DFT results

## Sc2Ni3Cu3 [R32]
MACE-MPA-0 (machine-learned potential) results
elastic modulus C44: 34.28 GPa
isotropic Poisson ratio (VRH): 0.394
aggregate compressional wave velocity V_P: 4.767 km/s
isotropic aggregate V_S: 1.993 km/s
elastic Debye temperature θ_D: 279.3 K

## Li3NbO8 [I-42m, no. 121]
MACE-MPA-0 (machine-learned potential) results
elastic modulus C44: 17.56 GPa
isotropic Poisson ratio (VRH): 0.301
aggregate compressional wave velocity V_P: 5.668 km/s
isotropic aggregate V_S: 3.026 km/s
elastic Debye temperature θ_D: 446.0 K

## SrLaZn2Si2 [P-3m1, no. 164]
SevenNet-l3i5 (machine-learned potential) results
elastic modulus C44: 22.56 GPa
isotropic Poisson ratio (VRH): 0.297
aggregate compressional wave velocity V_P: 4.347 km/s
isotropic aggregate V_S: 2.336 km/s
elastic Debye temperature θ_D: 271.3 K

## YCo2Ga2 [I4/mmm, no. 139]
PET-OMat-S (machine-learned potential) results
elastic modulus C44: 42.78 GPa
isotropic Poisson ratio (VRH): 0.328
aggregate compressional wave velocity V_P: 4.901 km/s
isotropic aggregate V_S: 2.480 km/s
elastic Debye temperature θ_D: 326.4 K

## TaMoCo5Cu [P4/mmm, no. 123]
MACE-MPA-0 (machine-learned potential) results
elastic modulus C44: 130.5 GPa
isotropic Poisson ratio (VRH): 0.292
aggregate compressional wave velocity V_P: 5.843 km/s
isotropic aggregate V_S: 3.166 km/s
elastic Debye temperature θ_D: 459.2 K

## NbPt8 [I4/mmm, no. 139]
PET-OMat-S (machine-learned potential) results
elastic modulus C44: 105.8 GPa
isotropic Poisson ratio (VRH): 0.356
aggregate compressional wave velocity V_P: 4.260 km/s
isotropic aggregate V_S: 2.014 km/s
elastic Debye temperature θ_D: 269.2 K

## Sr5Cu [P4/mmm, no. 123]
SevenNet-0 (machine-learned potential) results
elastic modulus C44: 3.11 GPa
isotropic Poisson ratio (VRH): 0.347
aggregate compressional wave velocity V_P: 2.565 km/s
isotropic aggregate V_S: 1.241 km/s
elastic Debye temperature θ_D: 117.7 K

## MgHg2Be2Se5 [I-4m2]
PET-OMAD-S (machine-learned potential) results
elastic modulus C44: 16.85 GPa
isotropic Poisson ratio (VRH): 0.357
aggregate compressional wave velocity V_P: 3.695 km/s
isotropic aggregate V_S: 1.741 km/s
elastic Debye temperature θ_D: 205.2 K

## ordered Zn0.4Cd0.6Se0.6Te0.4 [R3m, no. 160]
Stillinger-Weber (force field) results
elastic modulus C44: 22.18 GPa
isotropic Poisson ratio (VRH): 0.299
aggregate compressional wave velocity V_P: 3.873 km/s
isotropic aggregate V_S: 2.075 km/s
elastic Debye temperature θ_D: 227.7 K

## Sc2In3YP6 [P3m1, no. 156]
MACE-MPA-0 (machine-learned potential) results
elastic modulus C44: 27.54 GPa
isotropic Poisson ratio (VRH): 0.321
aggregate compressional wave velocity V_P: 5.287 km/s
isotropic aggregate V_S: 2.716 km/s
elastic Debye temperature θ_D: 329.4 K

## ordered Mg0.25Cd0.75S0.25Te0.75 [R3m, no. 160]
PET-OMat-S (machine-learned potential) results
elastic modulus C44: 11.52 GPa
isotropic Poisson ratio (VRH): 0.338
aggregate compressional wave velocity V_P: 3.372 km/s
isotropic aggregate V_S: 1.667 km/s
elastic Debye temperature θ_D: 173.3 K

## ordered Cd0.2Zn0.8Se0.8Te0.2 [R3m, no. 160]
PET-OMat-S (machine-learned potential) results
elastic modulus C44: 16.76 GPa
isotropic Poisson ratio (VRH): 0.315
aggregate compressional wave velocity V_P: 3.780 km/s
isotropic aggregate V_S: 1.962 km/s
elastic Debye temperature θ_D: 221.0 K

## Al6NAs5 [R3, no. 146]
GFN1-xTB (tight binding) results
elastic modulus C44: 21.92 GPa
isotropic Poisson ratio (VRH): 0.277
Vickers hardness (empirical model): 4.218 GPa
aggregate compressional wave velocity V_P: 4.807 km/s
isotropic aggregate V_S: 2.670 km/s
elastic Debye temperature θ_D: 329.2 K

## Co2CuAl4 [I4/mmm]
DFT (PBEsol) results
elastic modulus C44: 60.55 GPa
isotropic Poisson ratio (VRH): 0.275
aggregate compressional wave velocity V_P: 6.153 km/s
isotropic aggregate V_S: 3.426 km/s
elastic Debye temperature θ_D: 479.2 K

## Ba2RuCdO6 [Fm-3m, no. 225]
DFT (PBEsol) results
elastic modulus C44: 44.68 GPa
largest single-site spin moment (m_max): 1.052 Bohr magnetons
isotropic Poisson ratio (VRH): 0.326
aggregate compressional wave velocity V_P: 5.383 km/s
isotropic aggregate V_S: 2.733 km/s
elastic Debye temperature θ_D: 378.0 K

## GaBP2 [P3m1, no. 156]
SevenNet-l3i5 (machine-learned potential) results
elastic modulus C44: 46.07 GPa
isotropic Poisson ratio (VRH): 0.273
Vickers hardness (empirical model): 7.593 GPa
aggregate compressional wave velocity V_P: 6.509 km/s
isotropic aggregate V_S: 3.640 km/s
elastic Debye temperature θ_D: 482.9 K

## Cu4Co3IrTe8 [R-3m, no. 166]
SevenNet-l3i5 (machine-learned potential) results
elastic modulus C44: 12.74 GPa
isotropic Poisson ratio (VRH): 0.374

## Au4NiCd [P4/mmm, no. 123]
MACE-MPA-0 (machine-learned potential) results
elastic modulus C44: 42.43 GPa
isotropic Poisson ratio (VRH): 0.415
aggregate compressional wave velocity V_P: 3.074 km/s
isotropic aggregate V_S: 1.169 km/s
elastic Debye temperature θ_D: 152.8 K

## TaAu5 [P-62m, no. 189]
EAM (force field) results
elastic modulus C44: 16.76 GPa
isotropic Poisson ratio (VRH): 0.434
aggregate compressional wave velocity V_P: 3.107 km/s
isotropic aggregate V_S: 1.058 km/s
elastic Debye temperature θ_D: 138.0 K

## Co4PdRu3 [P-6m2, no. 187]
MACE-MPA-0 (machine-learned potential) results
remark: not the ground state
elastic modulus C44: 98.68 GPa
isotropic Poisson ratio (VRH): 0.274
aggregate compressional wave velocity V_P: 5.844 km/s
isotropic aggregate V_S: 3.263 km/s
elastic Debye temperature θ_D: 464.2 K

## YAlB2O6 [R-3, no. 148]
SevenNet-0 (machine-learned potential) results
elastic modulus C44: 59.97 GPa
isotropic Poisson ratio (VRH): 0.294
aggregate compressional wave velocity V_P: 8.091 km/s
isotropic aggregate V_S: 4.367 km/s
elastic Debye temperature θ_D: 673.8 K

## Zr2RuSi3 [P6_3/mmc, no. 194]
SevenNet-0 (machine-learned potential) results
elastic modulus C44: 39.19 GPa
isotropic Poisson ratio (VRH): 0.373
aggregate compressional wave velocity V_P: 5.937 km/s
isotropic aggregate V_S: 2.669 km/s
elastic Debye temperature θ_D: 360.4 K

## MnNi4 [I4/m, no. 87]
DFT-LDA results
remark: doubtful
elastic modulus C44: 168.5 GPa
magnetocrystalline anisotropy energy (positive for an easy axis): -0.024 meV/atom
MCA energy density (+ easy axis, − easy plane): -0.384 MJ/m³
orbital moment of the most magnetic element: 0.018 Bohr magnetons
isotropic Poisson ratio (VRH): 0.286
aggregate compressional wave velocity V_P: 6.427 km/s

## Ta3Bi4 [I4/mmm, no. 139]
MACE-MPA-0 (machine-learned potential) results
elastic modulus C44: 2.95 GPa
isotropic Poisson ratio (VRH): 0.328